Calculated properties

Mg3Zn2O5 [I4/mmm], at 3 GPa / r²SCAN / average volume per atom: 9 A^3/atom
O [P42/mnm] / r2SCAN+D3(BJ) / density ρ: 1.480 g/cm3 [observed: O2 (solid, Pm-3n): density = 1.359 g/cm³ (54.36 K, solid at melting point)]
Mg2GaSn [I4/mmm], on the lattice of Mg2AlSn / GGA-PBEsol / calculated electronic band gap: 0.0 eV
InGaZnO4 [R3m], at p = 10 GPa / GW (G0W0@r2SCAN) / calculated electronic band gap: 3.5 eV [observed: InGaZnO4 (phase not stated) at ambient pressure: band gap = 3.4 eV]
BSF [R3m] / HSE06+BSE / Eb (lowest direct exciton): 0.663 eV / real part of the complex refractive index at 589 nm with excitonic effects: 2.200
SrClI [C2/m] / r2SCAN+rVV10 / calculated electronic band gap: 4.9 eV
TaPd [P4/nmm], uniaxially strained by +1.6% along [100] / SevenNet-0 (machine-learned potential) / wavenumber of the lowest-lying optical phonon at the Brillouin zone centre (negative if imaginary): 85.80 1/cm
CsBa2F5 [I4/mmm] / WC / conduction-band effective mass: 0.47 m_e
In4Sn [C2/m], +1.5% (001) biaxial strain / PET-OMat-S (machine-learned potential) / average volume per atom: 28 A^3/atom
CsPN2 [Fd-3m] / PBEsol+D3(BJ) (remark: doubtful: it includes the strain energy of another functional's geometry) / formation energy from the elements: -0.7 eV/atom
CuSnAsSb [R3m] / GGA-PBEsol / direction-averaged ρλ: 18.18 10⁻¹⁶ Ω m² / bulk resistivity × MFP, basal plane: 16.48 10⁻¹⁶ Ω m² / c-axis resistivity–mean free path product: 22.90 10⁻¹⁶ Ω m² / νH: 0.393 / speed of sound (longitudinal, polycrystalline): 3.420 km/s / shear sound speed (polycrystalline): 1.434 km/s
NaLiTa2S4 [P-3m1], -0.5% (0001) biaxial strain / PET-OMAD-S (machine-learned potential) / strain energy: 0.577 meV atom⁻¹ / ⟨σ∥⟩ (tension positive): -1.134 GPa